Compound & Space group & Case & Functional & Result \\
\hline
Ti$_2$WCu & P4/mmm, tetragonal & neutral vacant W site, 32-atom cell & rev-vdW-DF2 & density of electronic states g(E) within roughly 0.4 eV on either side of the Fermi level 1.051 states/eV per atom \\
MgNi3 & P63/mmc & (0001) surface, 8.2 Å film & SOGGA & density of electronic states g(E) within roughly 0.2 eV on either side of the Fermi level 1.207 states/eV per atom; near-E$_F$ spin polarization -59.44 %; largest local spin magnetic moment μ$_{spin}$ 0.491 μB \\
HfNb$_7$C$_6$Si$_2$ & P3m1, trigonal & - & GGA-PBEsol & density of electronic states g(E) within roughly 0.4 eV on either side of the Fermi level 0.397 states/eV per atom; G$_H$ 146.3 GPa; modulus of elasticity (Hill average) 367.0 GPa; second-order elastic constant C$_{11}$ 422.8 GPa; second-order elastic constant C$_{12}$ 159.8 GPa; second-order elastic constant C$_{13}$ 177.8 GPa \\
Mg$_3$H$_4$Si$_2$O$_9$ & P31m, trigonal & 2D sheet, 1 layer & rVV10 & calculated E$_g$^dir 3.326 eV \\